compound & space group & case & method & result \\
\hline
hexagonal CsCuI₃ & P6₃/mmc, #194 & - & r²SCAN+rVV10 & calculated band gap 0.00 eV \\
rhombohedral CdZnS₂ & R3m, #160 & - & r²SCAN+rVV10 & atomic volume 22.1 Å^3/atom \\
monoclinic Bi₂CoNiO₆ & C2/c, #15 & - & PBE+U & atomic volume 11.8 Å^3/atom \\
cubic red copper oxide (Cu₂O) & Pn-3m, #224 & +1.5% uniaxial strain along [001], other dimensions held & LDA+U & strain energy 1.321 meV per atom; uniaxial tensile stress (negative in compression) 2.272 GPa \\